Simulation summary

Compound  Case  Theory  Remark  Isotropic ⁴⁷Ti hyperfine coupling a [MHz]
anatase TiO<sub>2</sub>  N-N pair (N<sub>O</sub>–N<sub>O</sub>), charge +1, spin 1/2, about Cs symmetry, nucleus: Ti with 5 O at 1.93 to 2.01 Å and 1 N at 2.05 Å, 2.05 Å from the atom with the most spin  DD-PBE0 on HSE06 geometries  hardly checked against measurements for such a metal; this charge is never the stable one; much of the isotropic part may be the PAW potential's error; the orbital term is left out, and may be large  9.71